First-principles data

crystal; space group; functional; result
Fe6CoSi; P4/mmm; DFT (r2SCAN); "largest site-resolved magnetic moment 2.66 μ_B; μ_0M_s 2.17 T; magnitude of the spin polarisation P at the Fermi energy 35 %; energy gain of the FM state over the most stable alternative spin configuration 69 meV per magnetic atom"
V5Cr4Ru; P4/mmm; DFT (r2SCAN); V/N 12.8 Å³/atom